Calculated properties

formula & space group & system & theory & result \\
\hline
monoclinic hafnium oxide & P21/c & vacancy–Nb defect pair (V_O–Nb_Hf), charge -2, spin 1/2, on the O site with 4 Hf at a mean 2.20 Å, about C1 symmetry, nucleus: O with 3 Hf at 2.12 to 2.15 Å and 1 Nb at 2.26 Å, 2.26 Å from the atom with the most spin & PBEsol on HSE06 geometries & isotropic ¹⁷O hyperfine coupling a -1.57 MHz; axial ¹⁷O hyperfine coupling b (A∥ = a + 2b) -3.92 MHz; quadrupole coupling eQVzz/h of ¹⁷O -0.81 MHz; net spin on the atom (in its Voronoi cell) 0.045 electrons \\
β-gallium oxide & C2/m & N–Fe defect pair (N_O–Fe_Ga), charge +1, spin 5/2, on the Ga site with 6 O at a mean 2.00 Å and the O site with 3 Ga at a mean 1.87 Å, about Cs symmetry, nucleus: O with 3 Ga at 1.82 to 2.06 Å and 1 Fe at 2.13 Å, 2.13 Å from the atom with the most spin, mean of 2 alike & HSE06 hybrid DFT & isotropic ¹⁷O hyperfine coupling a -9.48 MHz; axial ¹⁷O hyperfine coupling b (A∥ = a + 2b) -2.67 MHz; quadrupole coupling eQVzz/h of ¹⁷O -2.88 MHz; field-gradient asymmetry η 0.60; net spin on the atom (in its Voronoi cell) 0.069 electrons; net s spin on the atom (in its PAW sphere) 0.006 electrons \\